Calculated properties

Within DFT-HSE06, TiPaLiO5 (C2/c) is found to have a calculated band-gap energy of 5.1 eV.
KCu2S2O10H2 (C2/m) was studied in DFT-HSE06, where its calculated band-gap energy equals 2.2 eV.
Within DFT-HSE06, Rb3PrTb2S6 (C2/m) (remark: 4f levels left out) is found to have a calculated band-gap energy of 3.1 eV.
CrBaRbF6 (Imma) was studied in DFT-HSE06, where its calculated band-gap energy equals 4.7 eV.